{"compound": "bare W(110)", "system": "surface W atom (bonded to 10 W, and to 2 C of the adsorbate; 0.1 Å above the adsorbate-free surface's top heavy atom; one of 2 alike) beside the adsorbed product of the step RuCp2 → Ru(C5H5)* + C5H5*, coverage 0.88 per nm²", "method": "PBEsol ΔSCF on r2SCAN+rVV10 geometries", "remark": "its lab check passed, but had no case like this; the product may have lower forms", "Fermi-referenced W 4f7/2 XPS binding energy calibrated to a single measured peak [eV]": 31.29, "ΔEB(W 4f7/2) relative to the substrate line [eV]": -0.10}